First-principles data

monoclinic La3Pt7Ag2 (space group C2/m, #12), neutral vacancy on the Pt sublattice (7-fold site), 36-atom cell, chemical potentials of the pure elements / r2SCAN / formation energy: 2.02 eV
hexagonal HfZrCS (space group P-6m2, #187), neutral vacancy on the S sublattice (next to 6 Zr), 32-atom cell, chemical potentials of the pure elements / r2SCAN / formation energy: 4.53 eV
tetragonal ZrIn2Ga (space group I4/mmm, #139), neutral vacancy on the Zr sublattice, 36-atom cell, chemical potentials of the pure elements / PBEsol / formation energy: 2.74 eV
trigonal In6P2As3Sb (space group P3m1, #156), neutral Sb on the In site (site 3 of 6), 36-atom cell, chemical potentials of the pure elements / PBEsol (remark: doubtful) / formation energy: 0.10 eV
V6PdAl (space group Pm-3), neutral V vacancy, 32-atom cell, from the pure elements / r2SCAN+D3(BJ) / formation energy: 2.64 eV
triclinic ordered InP0.5Sb0.5 (space group P-1, #2), neutral vacancy on the P sublattice (5-fold site), 36-atom cell, chemical potentials of the pure elements / PET-OMAD-S (machine-learned potential) / formation energy: 0.67 eV
rhombohedral HfTaC2 (space group R-3m, #166), neutral vacancy on the Ta sublattice, 28-atom cell, chemical potentials of the pure elements / PBEsol / formation energy: 6.67 eV
zinc-blende indium(III) arsenide (space group F-43m, #216), neutral H interstitial, arsenic-rich, 32 atoms/cell / PBEsol (remark: doubtful) / formation energy: 1.09 eV
rhombohedral Ti3Nb2Al2 (space group R-3m, #166), neutral vacancy on the Nb sublattice, 28-atom cell, chemical potentials of the pure elements / OFR2 (remark: doubtful: it includes the strain energy of another functional's geometry) / formation energy: 2.30 eV
monoclinic SrAgCrSe3 (space group P21/m, #11), neutral Se on the Ag site, 24-atom cell, chemical potentials of the pure elements / HSE06 (remark: doubtful: it includes the strain energy of another functional's geometry) / formation energy: 1.75 eV
hexagonal ruthenium(III) iodide (RuI3) (space group P63/mcm, #193), neutral I on the Ru site, iodine-rich, 24 atoms/cell / rVV10 (remark: doubtful: the reference from which the result counts may be unsound) / formation energy: -0.50 eV
SrHfO3 (space group R-3c), neutral Sr-on-Hf antisite, 40-atom cell, from the pure elements / LDA (remark: doubtful: it includes the strain energy of another functional's geometry) / formation energy: 8.76 eV
rhombohedral ordered ZnS0.125Se0.875 (space group R3m, #160), neutral vacancy on the Se sublattice (site 5 of 7), 48-atom cell, chemical potentials of the pure elements / vdW-DF-cx (remark: doubtful: it includes the strain energy of another functional's geometry) / formation energy: 3.40 eV
orthorhombic Ge5Si2 (space group Imma, #74), neutral vacancy on the Ge sublattice (site 1 of 3), silicon-rich, 28 atoms/cell / WC (remark: doubtful: a label or description may not fit the structure that was computed) / formation energy: 2.18 eV
orthorhombic ZrNiSi (space group Imm2, #44), neutral native Zr interstitial, 24-atom cell, chemical potentials of the pure elements / MACE-MPA-0 (machine-learned potential) (remark: doubtful) / formation energy: 3.71 eV
MgTiCu4 (space group P4/mmm), neutral Cu vacancy (14-fold site), 24-atom cell, from the pure elements / BLYP (remark: doubtful: it includes the strain energy of another functional's geometry) / formation energy: 0.95 eV
tetragonal MoNi9Ga2 (space group P4/mmm, #123), neutral vacancy on the Ni sublattice (site 1 of 4), 48-atom cell, chemical potentials of the pure elements / r2SCAN / formation energy: 1.80 eV
W3MoGe2Si6 (space group Pm), neutral Si vacancy (next to 2 Ge, 3 Si and 5 W), 24-atom cell, from the pure elements / PET-OMAD-S (machine-learned potential) / formation energy: 2.15 eV
trigonal Ag2IrF6 (space group P-31m, #162), neutral vacancy on the F sublattice, 27-atom cell, chemical potentials of the pure elements / PBEsol / formation energy: 3.70 eV
cubic MoMn2Al (space group Fm-3m, #225), neutral vacancy on the Mo sublattice, 32-atom cell, chemical potentials of the pure elements / PET-OMat-S (machine-learned potential) / formation energy: 2.67 eV
monoclinic Y2Au2Si3 (space group P21/m, #11), neutral vacancy on the Si sublattice (6-fold site), 28-atom cell, chemical potentials of the pure elements / PBEsol / formation energy: 1.11 eV
orthorhombic Nb2MoVS8 (space group Pmm2, #25), neutral Mo on the Nb site (site 1 of 2), 24-atom cell, chemical potentials of the pure elements / PBEsol (remark: doubtful: it includes the strain energy of another functional's geometry) / formation energy: 0.52 eV
CaMg3O4 (space group Pmmm), neutral O vacancy (site 2 of 3), 32-atom cell, from the pure elements / TPSS (remark: doubtful: it includes the strain energy of another functional's geometry) / formation energy: 6.71 eV
monoclinic Hf4NbCN4 (space group Cm, #8), neutral O interstitial, 30-atom cell, chemical potentials of the pure elements / r2SCAN+rVV10 (remark: doubtful: it includes the strain energy of another functional's geometry) / formation energy: -1.07 eV